Calculated properties

Crystal  Space group  Method  Result
Sr2MgSe2F2  I4/mmm  DFT (r2SCAN)  volume per atom 21 Å^3/atom
Y2ZnTe4  Pnma  r2SCAN+rVV10  modulus of elasticity in shear 19 GPa; E 50 GPa
NaPd3Si2  P6/mmm  DFT (r2SCAN)  formation enthalpy -0.5 eV per atom
Ca2PbZrO6  P2_1/c  hybrid DFT (HSE06)  computed smallest direct gap 2.63 eV; computed band gap in the presence of spin-orbit coupling 2.62 eV
ThZrBi  I4/mmm  r2SCAN+rVV10  K_0 94 GPa
Pb4ZnBeSi4O14  P-4  DFT (r2SCAN)  crystal density 6.34 g/cc; energy above the convex hull of competing phases 19 meV atom⁻¹; E_coh per atom 5.47 eV per atom
YGa3  Pm-3m  DFT (r2SCAN)  volume per atom 19 Å^3/atom
Nb3Bi  Pm-3n  DFT (r2SCAN)  crystal density 10.54 g/cc; energy above the convex hull of competing phases -5 meV atom⁻¹; E_coh per atom 5.42 eV per atom; density of states at the Fermi level 0.31 per eV per atom